Computed values

| Crystal | Space group | Case | Theory | Remark | Result |
|---|---|---|---|---|---|
| gadolinium ruthenium oxide (Gd3RuO7) | Cmcm | (001) face, top layer a half-occupied layer of O, then a half-occupied layer of GdRu, a half-occupied layer of O and Gd2O3 | DFT (r2SCAN) | - | computed surface bandgap Eg 0.78 eV |
| CuAu-ordered Ga2SbAs | P-4m2 | neutral Ga vacancy, Ga-rich | r2SCAN+rVV10 | - | E_f 2.4 eV |
| Ba6Te5 | C2/m | neutral Te vacancy, site 4h at 0 0.17 0.5, Te-rich | r2SCAN+rVV10 | - | E_f 4.4 eV |
| β-Si3N4 | P6_3/m | Si vacancy defect (Vac(Si)) | hybrid DFT (HSE06) | v_Si can rearrange into a lower defect | (0/-) charge transition level above the VBM 1.21 eV; (0/-) charge transition level below the CBM 4.56 eV; (-/2-) charge transition level above the VBM 1.69 eV; (-/2-) charge transition level below the CBM 4.08 eV; (2-/3-) charge transition level above the VBM 3.06 eV; (2-/3-) charge transition level below the CBM 2.72 eV |
| AgIrF6 | R-3 | (11-20) surface, ending in F over F | DFT (r2SCAN) | - | surface relaxation Δz of the outer F atoms (relative to the slab center, outward positive) -0.03 angstrom |
| C4H16I4N2O2Pb | P21/c | (100) surface, ending in OH over H, H and H | r2SCAN+rVV10 | - | surface energy 0.2 J/m² |
| Cd2Zn2Te3Se | C2 | (30-1) surface, ending in ZnTe over Cd2TeSe, from the bulk band edges | hybrid DFT (HSE06) | - | conduction band minimum below the vacuum level 4.0 eV |
| InGaF6 | R-3 | neutral F vacancy, F-rich | DFT (r2SCAN) | - | E_f 5.4 eV |
| trigonal LiNbO3 | - | substitutional Cl impurity at the O site (Cl(O)) | hybrid DFT (HSE06) | further charges may be stable | zero-phonon line for hole capture in charge state 0 4.30 eV; structural relaxation energy after a defect of charge 0 captures a hole 0.85 eV; mean energy of the phonons coupled to hole capture by a centre of charge 0 86 meV; lower bound to the Huang-Rhys S factor for hole capture at a centre in charge state 0 9.9; classical hole capture barrier from the configuration coordinate diagram (initial charge 0) 3.48 eV; PL band maximum ħω_max for radiative capture of a VBM hole in charge state 0 3.45 eV |
| Si5O(PO4)6 | R-3 | substitutional Nb impurity at the Si site (Nb(Si)), Wyckoff position 6c at (0, 0, 0.18) | hybrid DFT (HSE06) | further charges may be stable | (+/0) charge transition level above the VBM 3.73 eV; (+/0) charge transition level below the CBM 4.11 eV; (0/-) charge transition level above the VBM 5.50 eV; (0/-) charge transition level below the CBM 2.35 eV; (-/3-) charge transition level above the VBM 6.24 eV; (-/3-) charge transition level below the CBM 1.60 eV |
| YTixV1−xO3 (x = 0.75) | Pnma | configurationally random alloy | r2SCAN+U | - | volume 12 Å3/atom |
| Ca(CrxAl1−x)2O4 (x = 0.75) | Pnma | configurationally random alloy | r2SCAN+U | - | mean absolute spin magnetic moment within Cr atomic spheres 2.42 μ_B |